First-principles data

Compound & Space group & System & Functional & Remark & Result \\
\hline
substitutional Cu (Si site) at the (101) twin boundary of NiSi in the MnP structure & - & 0.99 solutes per nm² of boundary & PBEsol + Landauer transport & the same calculation in r2SCAN missed its lab check on pure metals' clean boundaries; a lower structure may exist; may not be converged & added area-specific resistance vs. the undoped boundary 0.35 fΩ m²; specific resistance 1.95 fΩ m²; electron reflection coefficient R (mean) 55.3 %; area-normalized Landauer conductance 0.2828 ×10¹⁵ S/m² \\
Ti$_{2}$AlN & P6$_{3}$/mmc & Ge-on-Al substitution (Ge$_{Al}$) & r2SCAN meta-GGA & not checked against measurements & solution energy of Ge relative to bulk Ge and bulk Al -0.14 eV \\
bare Ta(110) & - & surface Ta atom (bonded to 10 Ta, and to In of the adsorbate; level with the adsorbate-free surface's top heavy atom; one of 3 alike) beside reacted InMe3 (split into CH3In (on Ta) and 2 × CH3 (on Ta)), coverage 0.81 per nm² & RPBE ΔSCF on r2SCAN+rVV10 geometries & its lab check passed, but had no case like this; other products may be lower & Ta 4f7/2 binding energy (referenced to the Fermi level, calibrated to one measured line) 21.83 eV; Ta 4f7/2 BE shift from the substrate signal 0.27 eV \\
gaseous PGMEA & - & name: 1-methoxy-2-propyl acetate & binary-encounter-Bethe (BEB) theory on G0W0 levels//ωB97X-D3(BJ) & not checked against measurements & electron energy E$_{max}$ at peak ionization cross section 82 eV \\
amorphous In-Ga oxide (In:Ga = 1:2) & - & O atom (bonded to 3 Ga; 2.89 Å from the defect) at an O vacancy holding one H (charge -1; as H on metal; the missing O was bonded to 3 Ga; nearest metals Ga at 1.9 Å, Ga at 2.1 Å, Ga at 2.4 Å, Ga at 2.7 Å and Ga at 3.4 Å) & r2SCAN meta-GGA & such values missed their lab check; a learned potential made the glass; it may ionize in a larger cell; metals trap two of the electrons, and in HSE06 such forms are almost never as stable as charge +1 & ¹⁷O quadrupole coupling constant (C_Q) 5.56 MHz; asymmetry parameter of the nuclear quadrupole interaction 0.30 \\
the reaction SiHCl3* → SiCl3* + H* on Si-terminated tetragonal MoSi2(112) precovered with 5.6 I per nm² & - & 1.24 nm² cell & rev-vdW-DF2 & this method missed its lab check on clean surfaces' barriers; the surface itself rearranges; the barrier may be too high, as the path starts above the reactants' lowest state; the layer rearranges into a higher form than its reference, and a lower one may exist; the search may have missed a lower arrangement of the layer & transition-state energy relative to the adsorbed reactant 2.18 eV \\
single Zn adatom at a densely packed step edge of V(110) & - & - & transition-state theory on r2SCAN+rVV10 with PBEsol's prefactor & this method missed its lab check on barriers; only a scale, as the barrier is under 3 kT & per-path rate constant for hopping along the foot of the step at 400 °C 1.2e+11 s⁻¹ \\
W2C & P-31m & dissolved Ga, rich limits set by the pure elements or spontaneous vacancies, ignoring other compounds & r2SCAN meta-GGA & not checked against measurements & Q$_{int}$ (equilibrium, W-rich, from the most stable site) 4.38 eV; Q$_{int}$ (equilibrium, C-rich, from the most stable site) 4.42 eV \\
one O atom on free-standing monolayer h-BN with a four-atom hole (one N and its three neighbours) whose 6 rim atoms are replaced by O & - & at the transition state for passing through & r2SCAN+rVV10 & the top is that of leaving the landing site, not of the opening itself; changing places with one of the sheet's atoms may be far easier & energy cost of deforming the sheet 0.00 eV; total spin magnetic moment 2 Bohr magnetons \\
β-silicon nitride & - & As-on-Si substitution (As$_{Si}$), q = -3, As displaced from the lattice site on relaxation, similar to a vacancy–interstitial complex & HSE06 hybrid DFT & - & d(As–N) for the nearest N atom among the neighbours of As and of its original site 1.93 angstrom; k$_{stretch}$(As–N) for the N closest to As among those adjacent to it or to its initial site 13.2 eV/Å²; 2nd shortest As–N distance, counting neighbors of As and of its unrelaxed position 1.95 angstrom; longitudinal force constant between As and the 2nd nearest of the N atoms neighboring it or its starting site 8.6 eV/Å²; d(As–Si) for the nearest Si atom among the neighbours of As and of its original site 2.43 angstrom; k$_{stretch}$(As–Si) for the Si closest to As among those adjacent to it or to its initial site 3.3 eV/Å² \\
aqueous conversion of [Sc(H3SiO4)(OH)(H2O)4]⁺ (octahedral, singlet, ligand bound by 1 O, protonated at O ×3) to [Sc(H3SiO4)(OH)(H2O)6]⁺ (dodecahedral, singlet, ligand bound by 1 O, protonated at O ×3) & - & balanced by liquid water; ligand, in any protonation state: silicate & LC-ωPBE-D3(BJ)/SMD//B3LYP-D4 with no outer waters & not checked against measurements; a structure keeps a stray imaginary mode & ΔG⦵ at 25 °C 54.0 kJ mol⁻¹ \\
TiN(001)/m-ZrO$_{2}$(010)/TiN(001) (+5.5 O/nm²) & - & O atom (bonded to 1 Ti at 1.92 Å and 2 Zr at 2.02 to 2.27 Å; 2.8 Å from the defect's centre; 2.1 Å into the monoclinic ZrO2(010) from the electrode's outer plane) at C on N's site (in the electrode's outer plane) in a stack & r2SCAN ΔSCF & atoms' shifts narrowly missed their lab check; one small model of the interface & O 1s chemical shift relative to the same atom in the absence of the defect -0.06 eV \\